DFT results

Compound, Symmetry, Case, Functional, Formation energy [eV]
HfMnO3, "Pba2, No. 32", "neutral V_O defect, in the oxygen-rich limit", r2SCAN+U, 6.28